SrHfCl₆ in R-3 by HSE -> calculated least direct gap 5.61 eV, calculated band gap with spin-orbit coupling 5.43 eV, calculated least direct gap with spin-orbit coupling 5.52 eV
Rb₃Tl₃MgBr₈ in R-3m by HSE -> calculated least direct gap 4.27 eV, calculated band gap with spin-orbit coupling 3.99 eV, calculated least direct gap with spin-orbit coupling 3.99 eV
Mn3WO6 in R-3 by GW (G0W0 from r²SCAN) -> calculated least direct gap 2.66 eV, calculated band gap with spin-orbit coupling 2.40 eV, distance between the two spins' valence tops 0.13 eV, distance between the two spins' conduction bottoms 0.04 eV, quasiparticle weight at valence top 0.71, quasiparticle weight at conduction bottom 0.73
rippite (KNbSi₂O₇) by r²SCAN -> calculated least direct gap 4.16 eV
CsF·2H₂O in Pmc2₁ by HSE -> calculated least direct gap 7.22 eV, calculated band gap with spin-orbit coupling 7.13 eV
Rb₆MgO₄ in P6₃mc by HSE -> calculated least direct gap 2.63 eV, calculated band gap with spin-orbit coupling 2.63 eV
Sm₃(BO₃)S₃ in P-1 by HSE (remark: 4f levels left out) -> calculated least direct gap 2.37 eV
Si clathrate VIII by HSE -> calculated least direct gap 2.03 eV, calculated band gap with spin-orbit coupling 1.91 eV [experiment: Si (diamond, Fd-3m): band gap = 1.14 eV; Si (phase not stated): smallest direct gap = 3.4 eV (4.2 K, at the Γ point)]
C₁₄H₁₈ClNO₂ in P-1 by r²SCAN+rVV10 -> calculated least direct gap 3.73 eV
SrNiRuO₆ in C2 by HSE -> calculated least direct gap 1.44 eV
Cs2NbAtBr5 in Fmm2 by HSE -> calculated least direct gap 1.37 eV
RbCdAuS₂ in P2/c by HSE -> calculated least direct gap 3.44 eV, calculated band gap with spin-orbit coupling 2.90 eV, calculated least direct gap with spin-orbit coupling 3.31 eV [experiment: RbCdAuS2 (orthorhombic): band gap = 2.81 eV]
Zr₂MoO₆ in P-1 by GW (G0W0 from r²SCAN) -> calculated least direct gap 1.20 eV, calculated band gap with spin-orbit coupling 1.17 eV, distance between the two spins' valence tops 2.47 eV, distance between the two spins' conduction bottoms 0.28 eV, quasiparticle weight at valence top 0.70, quasiparticle weight at conduction bottom 0.70
NaPu(HF₂)₂F₂ in P2₁/c by r²SCAN -> calculated least direct gap 1.11 eV, calculated band gap with spin-orbit coupling 0.90 eV
C12H16AuNS in P-1 by r²SCAN+rVV10 -> calculated least direct gap 2.80 eV, calculated band gap with spin-orbit coupling 2.69 eV
NaB(OH)₄ in P2₁/c by HSE -> calculated least direct gap 7.15 eV, calculated band gap with spin-orbit coupling 7.15 eV